With r2SCAN, we obtain for tetragonal intermetallic Ba5Mg4Ga in P4/mmm, #123 a real part ε1 of the complex permittivity for 633 nm light of -3.2 and an optical dielectric constant (imaginary part, 633 nm) of 13.

With r2SCAN, we obtain for tetragonal intermetallic TiTa2Rh in P4mm, #99 a real part ε1 of the complex permittivity for 633 nm light of -7.9 and an optical dielectric constant (imaginary part, 633 nm) of 24.

With r2SCAN, we obtain for tetragonal Ca2Cu4Si3P in P4mm, #99 a real part ε1 of the complex permittivity for 633 nm light of 3.5 and an optical dielectric constant (imaginary part, 633 nm) of 13.

With r2SCAN, we obtain for Sc4Ni3Ir in Pmmm a real part ε1 of the complex permittivity for 633 nm light of -2.2 and an optical dielectric constant (imaginary part, 633 nm) of 7.8.

Calculations on orthorhombic lanthanum rhodium iridium boride (La2RhIr4B4) in Fmmm, #69 with r2SCAN yield a real part ε1 of the complex permittivity for 633 nm light of 7.8 and an optical dielectric constant (imaginary part, 633 nm) of 17.

With r2SCAN, we obtain for monoclinic tantalum niobium carbide (Ta4Nb2C5) in C2/m, #12 a real part ε1 of the complex permittivity for 633 nm light of -3.3 and an optical dielectric constant (imaginary part, 633 nm) of 27.

With r2SCAN, we obtain for trigonal scandium selenide (Sc2Se) in P-3m1, #164 a real part ε1 of the complex permittivity for 633 nm light of 3.1 and an optical dielectric constant (imaginary part, 633 nm) of 11.

Calculations on Sc3AuAl3Si2 in P-62m with r2SCAN yield a real part ε1 of the complex permittivity for 633 nm light of 9.2 and an optical dielectric constant (imaginary part, 633 nm) of 19.